{"compound": "amorphous indium gallium zinc oxide with an atomic ratio of In:Ga:Zn = 5:1:6", "system": "In atom (bonded to 5 O; 3.25 Å from the defect) at an O vacancy holding two H (charge +2; as one H on metal and a hydroxyl; the missing O was bonded to 1 In, 1 Ga and 1 Zn; nearest metals Zn at 1.7 Å, Ga at 2.0 Å, In at 2.8 Å, Zn at 3.3 Å and Zn at 3.3 Å)", "method": "r2SCAN", "remark": "such values missed their lab check, which had only other elements; a learned potential made the glass", "C_Q (e²qQ/h) of ¹¹⁵In [MHz]": 220, "quadrupolar asymmetry parameter η_Q": 0.08}
{"compound": "abstraction reaction SiCl4 + CH3 → SiCl3 + CH3Cl in the gas phase", "method": "PBE0-D3(BJ)//ωB97X-D3(BJ)", "remark": "the same calculation in ωB97M-V missed its lab check on activation energies", "activation enthalpy at 298 K relative to the separated reactants on the doublet surface [kJ/mol]": 109.0}
{"compound": "rock salt AlN with Si on 12.5% of the cation sites and compensating vacancies on 4.17% of the cation sites", "system": "stress-free, one quasi-random Al40Si6N48 cell", "method": "r2SCAN", "remark": "the same calculation in r2SCAN+rVV10 missed its lab check", "energy relative to the wurtzite phase [meV per formula unit]": 360.7}
{"compound": "amorphous InGaZnO4 quenched at 270 K/ps", "system": "H atom (neighbours Zn at 1.73 Å (which has 4 O), In at 1.87 Å (5 O); nearest O at 2.46 and 2.60 Å) at interstitial H (charge -1; as H on metal; nearest metals Zn at 1.7 Å, In at 1.9 Å, Zn at 2.6 Å, Ga at 2.8 Å and Ga at 3.0 Å)", "method": "HSE06 on r2SCAN geometries", "remark": "such values missed their lab check, which had only other elements; a learned potential made the glass; usually not the lowest form at this charge", "²H quadrupole coupling constant C_Q [MHz]": 0.060, "quadrupolar asymmetry parameter η_Q": 0.27}
{"compound": "CH4* on Al-terminated RuAl(100)", "method": "r2SCAN+rVV10//rev-vdW-DF2", "remark": "the same calculation in rev-vdW-DF2 missed its lab check on binding energies", "adsorption free energy in the harmonic approximation at 200 °C and 10 Pa [eV]": 0.66, "adsorption free energy in the harmonic approximation at 300 °C and 10 Pa [eV]": 0.81, "adsorption free energy in the harmonic approximation at 400 °C and 10 Pa [eV]": 0.95}
{"compound": "gas-phase Ir(CO)(NO)⁺ production via e⁻ + Ir(CO)2(NO) → Ir(CO)(NO)⁺ + CO + 2e⁻", "method": "CCSD(T)//ωB97X-D3(BJ)", "remark": "not checked against measurements; some of this molecule's thresholds have a large triples correction; spin-contaminated", "thermochemical threshold E_th(0 K) [eV]": 10.24}
{"compound": "theta-TaN", "space_group": "P-6m2", "system": "Li on Ta's site", "method": "r2SCAN", "remark": "not checked against measurements", "relaxation volume [Å^3]": -2.1, "on-site magnetic moment of the solute [Bohr magnetons]": 0.1, "difference in total spin moment between the defective and perfect supercells, M(defect) − M(perfect) [Bohr magnetons]": 2.6, "strain derivative of the formation energy under tensile biaxial strain in the (001) plane [meV/%]": -27, "strain coefficient of the formation energy for uniaxial stress along [100], tension positive [meV/%]": -9}
{"compound": "electron-impact cracking of SiFBr gas to SiBr⁺ + F + 2e⁻", "method": "r2SCAN-D4//ωB97X-D3(BJ)", "remark": "not checked against measurements", "thermochemical threshold E_th(0 K) [eV]": 13.60}
{"compound": "Si3Ge (P-4m2) with Sn on 1.56% of the Ge sites (1.9×10²⁰ cm⁻³)", "system": "ordered alloy, periodic array of neutral dopants, at the undoped r2SCAN lattice, no spin-orbit coupling", "method": "r2SCAN", "remark": "not checked against measurements", "host-core-aligned shift of the valence band maximum (VBM) with doping [eV]": 0.007, "unfolded spectral weight of the valence band maximum [%]": 99, "Sn share of the VB edge [%]": 1.0, "shift of the conduction band minimum on doping, referenced to the host atomic cores [eV]": -0.001, "unfolded spectral weight of the conduction band minimum [%]": 100, "proportion of the CBM wavefunction residing on Sn [%]": 0.8}
{"compound": "ε1-tricopper germanide", "system": "cell chosen so that a < b", "method": "r2SCAN", "remark": "not checked against measurements", "ballistic conductance per unit area across the (111) plane [×10¹⁵ S/m²]": 0.795, "⟨G/A⟩ in the ballistic limit, averaged over all plane normals [×10¹⁵ S/m²]": 0.788}
{"compound": "single Ni atom on free-standing ML 1H-MoSe2 with a pair of nearest-neighbour vacant Se columns", "method": "HSE06+rVV10 on r2SCAN+rVV10 geometries", "remark": "not checked against measurements; leaving the opening costs more", "out-of-plane migration barrier through the layer from the landing site [eV]": 0.48}
{"compound": "Ag-for-Sn substitution in a freestanding monolayer of SnO", "method": "dielectric-dependent range-separated hybrid r2SCAN", "preferred charge state when the Fermi level lies at the middle of the band gap [e]": -1, "maximum stable defect charge q_max [e]": 1, "minimum stable defect charge q_min [e]": -1}
{"compound": "(101)-oriented alpha-cristobalite SiO2 with 4.9 Q3 Si-OH surface sites per nm²", "system": "band of the antisymmetric C-H stretch of CH3 bonded to N (the higher in wavenumber of 2 such; 3 modes per cell) at the reacting site before the step O-Hf(C5H5)(NMe2)2* → O-HfH(C5H5)(NMe2)* + MeN=CH2 (earlier: HfCp(NMe2)3 binds at O-H and loses NMe2 as HNMe2), 1.6 nm² supercell", "method": "r2SCAN+rVV10", "remark": "not checked against measurements", "IR intensity per cell from the dynamic dipole normal to the surface [km/mol]": 5.0}
{"compound": "beryllium monoxide (BeO)", "space_group": "P6_3mc, hexagonal", "system": "γ-line for a rigid shift of 1/3[1-100] on the (0001) plane, glide set, 2% biaxial tensile strain in the slip plane", "method": "r2SCAN", "remark": "not checked against measurements", "γ_usf with in-plane atomic positions held fixed and relaxation along the plane normal [mJ/m²]": 1476, "fraction of the full slip at which the generalized stacking fault energy peaks, relaxed only along the normal": 0.5, "τ_max (relaxed only along the normal) [GPa]": 29.33, "γ-surface energy at the full slip vector, atoms relaxed only perpendicular to the slip plane [mJ/m²]": 99.6}
{"compound": "amorphous indium gallium zinc oxide with an atomic ratio of In:Ga:Zn = 2:2:1", "system": "O atom (bonded to 1 In and 2 Ga at 1.82 to 2.20 Å), quenched, defect-free, sample ID 1", "method": "r2SCAN with semicore states", "remark": "such values missed their lab check; a learned potential made the glass", "NQCC C_Q for ¹⁷O [MHz]": 5.59}
{"compound": "gallium monoarsenide (GaAs)", "space_group": "F-43m, cubic", "system": "S_As substitutional defect at a 30° Shockley partial with Ga core, Burgers vector 1/6⟨112⟩, line along ⟨110⟩, glide plane (111), core structure: glide set, with its core atoms paired along the line, one defect per 16.0 Å of line", "method": "HSE06 on r2SCAN geometries", "remark": "the same calculation in r2SCAN missed its lab check in Si; includes the potential of a charged line, which depends on the cell", "segregation energy to the dislocation for charge state +1, sign chosen so that positive means attraction [eV]": 0.47}
{"compound": "defect of charge +2 consisting of holes self-trapped as a peroxide in an amorphous oxide of indium, gallium and zinc in the atomic ratio 2:3:1", "system": "on atoms within a few Å of an O site at the top of the valence band, originally bonded to Ga at 1.79 Å, In at 2.06 Å", "method": "DD-PBE0", "remark": "a learned potential made the glass; not checked against measurements, and a related check on crystals missed; one site in one model", "charge-state transition level (2+/0) under the CBM [eV]": 1.88, "charge-state transition level (2+/0) referenced to the VBM [eV]": 1.80}
{"compound": "H-terminated Si(100)-(2×1) (one H per dimer atom)", "system": "etch step (*Si)2(*SiH)Si(OH) + H2O(g) + NH3(g) → (*Si)(*SiH)Si(OH)2 + *SiH + NH3(g) (H2O breaking the Si-Si back bond, with NH3 as the proton's relay), 1.18 nm² supercell", "method": "r2SCAN+rVV10", "remark": "the saddle covers only a later part of the step", "TS imag. freq. (lower limit) [cm^-1]": 1071}
{"compound": "OSiO on Rh(111)", "method": "optB88-vdW//rev-vdW-DF2", "remark": "the same calculation in rev-vdW-DF2 missed its lab check", "formation energy taking H2O(g), SiH4(g) and H2(g) as reference states [eV]": -1.39}
{"compound": "amorphous HfO2 surface at a coverage of 6.7 OH per nm²", "system": "Si atom (bonded to N and 3 C) of intact adsorbed trimethyl(pyrrolidino)silane, adsorbate coverage of 0.84 per nm²", "method": "PBEsol ΔSCF on r2SCAN+rVV10 geometries", "remark": "its lab check passed, but had no case like this; one small patch, and a learned potential made the glass", "BE(Si 2p3/2) relative to E_vac of the surface prior to adsorption (single-line experimental calibration) [eV]": 105.29}
{"compound": "Pd3Bi2S2", "space_group": "C2/m, monoclinic", "system": "r2SCAN-relaxed structure, c < b < a", "method": "r2SCAN + spin-orbit coupling + Boltzmann transport with a constant mean free path", "remark": "not checked against measurements", "three-axis average of the transverse orbital MR at a field-mean free path product of 100 T nm [%]": 1.1, "three-axis average of the transverse orbital MR at a field-mean free path product of 1000 T nm [%]": 45, "orbital contribution to the longitudinal magnetoresistance at Bλ = 100 T nm, averaged over x, y and z [%]": 0.60, "orbital contribution to the longitudinal magnetoresistance at Bλ = 1000 T nm, averaged over x, y and z [%]": 14}
{"compound": "added Cu atom in a-Si4O5N2", "system": "average of the lowest-energy sites of the cells", "method": "PBEsol on r2SCAN geometries", "remark": "not checked against measurements; a learned potential made the glass; a charge between them is left out, as it didn't stay on the guest", "charge-state transition level (1+/1-) referenced to the VBM [eV]": 2.28}
{"compound": "HfN", "space_group": "Fm-3m", "system": "dissolved Si, rich limits set by the pure elements or spontaneous vacancies, ignoring other compounds", "method": "RPBE on r2SCAN geometries", "remark": "not checked against measurements", "activation energy for interstitial diffusion at equilibrium under Hf-rich conditions, referenced to the most stable site [eV]": 7.50, "activation energy for interstitial diffusion at equilibrium under N-rich conditions, referenced to the most stable site [eV]": 6.73}
{"compound": "excess boron atom in a-Ta2N", "system": "in one cell, at the highest saddle of the easiest endless path, with nearby atoms N 1.61, Ta 2.30, Ta 2.39, Ta 2.49, Ta 2.67, Ta 2.68 Å away, without zero-point energy", "method": "RPBE on rescaled r2SCAN geometries", "remark": "not checked against measurements; for H in metallic glasses such barriers are mostly above the measured ones; a learned potential made the glass", "activation energy of permeation (per atom, from α-rhombohedral B) [eV]": 1.42, "diffusion energy barrier [eV]": 3.04}
{"compound": "clean W(110) surface", "system": "C atom (bonded to 3 H and N; one of 2 alike) of intact adsorbed 1,3-dimethylimidazol-2-ylidene, adsorbate coverage of 0.88 per nm²", "method": "RPBE ΔSCF on r2SCAN+rVV10 geometries", "remark": "not checked against measurements", "core-level C 1s binding-energy shift (relative to C bonded to 3 H and N in gaseous IMe, after adding the adsorbate-free surface's work function) [eV]": -0.92}
{"compound": "4H-SiC (P63mc) doped with tellurium to 1.0×10²¹ cm⁻³ (2.08% of the silicon sites)", "system": "neutral dopant in a periodic supercell, hexagonal site with 4 C neighbors, undoped r2SCAN lattice parameters, 3m site symmetry, without SOC", "method": "HSE06 on r2SCAN geometries", "remark": "not checked against measurements; another form is close in energy, and other methods may prefer it", "computed mean energy of the Te p level in the gap (above the valence band edge) [eV]": 2.14, "computed bottom of the Te p level in the gap (above the valence band edge) [eV]": 2.14, "computed top of the Te p level in the gap (above the valence band edge) [eV]": 2.14, "Te p gap-state occupancy [%]": 100, "share on Te of the Te p level in the gap [%]": 34}
{"compound": "surface reaction MoO2Br2(ads) + H(ads) → MoO2Br(ads) + HBr(ads) on Mo(110) bearing 5.3 preadsorbed H per nm²", "system": "1.12 nm² surface supercell", "method": "harmonic transition-state theory on RPBE//rev-vdW-DF2", "remark": "it may split as it lands; no saddle, and the path may rise further; may be too fast, as any rise to the separated fragments isn't counted", "base-10 logarithm of the per-site forward rate constant in s⁻¹ at 200 °C and unit coverages": -11.3, "base-10 logarithm of the per-site forward rate constant in s⁻¹ at 300 °C and unit coverages": -6.9, "base-10 logarithm of the per-site forward rate constant in s⁻¹ at 400 °C and unit coverages": -3.8}
{"compound": "rock-salt magnesium monoxide", "system": "B-for-Mg substitution (B_Mg), neutral defect with 1 unpaired electron, boron relaxed off-center", "method": "PBEsol", "B–O distance for the 3 nearest O atoms among the neighbors of B and of its initial site [Å]": 1.54, "B–O stretching force constant for the 3 nearest O atoms among the neighbors of B and of its initial site [eV/Å²]": 6.7, "distance r(B–O) to the 4th–6th closest O (counting the neighbours of B and those of its starting position) [Å]": 2.73, "B–O stretching force constant for the 4th to 6th nearest O among the neighbors of B and of its initial site [eV/Å²]": 0.0}
{"compound": "amorphous indium gallium zinc oxide with an atomic ratio of In:Ga:Zn = 1:2:1", "system": "Ga atom (bonded to 4 O at 1.81 to 1.89 Å) (the 2nd highest in coupling of 3 such), quenched, defect-free, sample ID 4", "method": "r2SCAN with semicore states", "remark": "such values missed their lab check; a learned potential made the glass", "⁷¹Ga NMR quadrupolar coupling parameter C_Q [MHz]": -13.9}
{"compound": "Ru2Al3", "space_group": "I4/mmm, tetragonal", "system": "anti-site disordering, degree of long-range order η = 0.90, 1 for perfect order, 0 for a random alloy, no lattice vibrations, isotropic average", "method": "PBEsol + Kubo-Greenwood", "remark": "not checked against measurements; run without spin, though such a defect may be magnetic", "residual resistivity ρ_0 [μΩ cm]": 202}
{"compound": "O vacancy with 2 added F atoms near the amorphous Al2O3/amorphous InGaZnO4 interface", "system": "2.0 Å into the a-Al2O3 from interface 1", "method": "HSE06", "remark": "one site in one model; shallow levels aren't counted", "thermodynamically stable charge state for all Fermi levels in the gap of amorphous InGaZnO4 [e]": 0.00}
{"compound": "aqueous Si-O scission with HF as the etching species (Si(OH)3-OSi(OSiH3)3 cluster for SiO2)", "system": "3 additional explicit water molecules, 1 M etchant, associative mechanism", "method": "PBE0-D3(BJ)/SMD//B3LYP-D4", "remark": "this method missed its lab check; in ωB97M-V/SMD it lies below a neighboring minimum, so is no barrier from that side", "ΔG(separated reactants → TS2) at 25 °C (H transfer) [kJ/mol]": 23.9}